SnSi2O6 (C222), at 4 GPa; BLYP; effective mass of electrons 0.76 m0
lithium silver fluoride Li₃Ag₂F₅ (Immm, No. 71), +0.8% equibiaxial strain in (001); GGA-PBEsol; effective mass of electrons 0.89 m0
Pd3Nb2Se8 (Pbam), +2% biaxial strain in the (001) plane; r²SCAN; effective mass of electrons 0.56 m0
3R-tungsten disulfide, -1.5% equibiaxial strain in (0001); PBEsol+D3(BJ); effective mass of electrons 0.43 m0
CdPbO2 (P4mm), at 6 GPa; GLLB-SC; effective mass of electrons 0.67 m0
chalcopyrite magnesium silicon phosphide (I4̄2d, No. 122); PBE+D3; effective mass of electrons 0.35 m0
yttrium scandium indium nitride Y₃Sc₂InN₆ (Cm, No. 8); GGA-PBEsol; effective mass of electrons 0.33 m0
BaBrI, 2D form; PW91; effective mass of electrons 0.83 m0